Simulation summary

A Si dangling bond (backed by three Si, a model of the Pb1 centre) with added F near the interface of Si4O5N2/Si(001) (Si side of interface 2, d = 1.1 Å) was studied in DFT-HSE06 (remark: one site in one model; the site was built around H, so may be tight; a lower structure may be missing; not checked against measurements), where its binding energy (positive if bound) relative to interstitial F 5.3 Å into the Si (Fermi level at the VBM of Si) equals 1.79 eV, its binding energy (positive if bound) relative to interstitial F 5.3 Å into the Si (Fermi level at mid-gap of Si) equals 2.48 eV and its binding energy (positive if bound) relative to interstitial F 5.3 Å into the Si (Fermi level at the CBM of Si) equals 2.62 eV.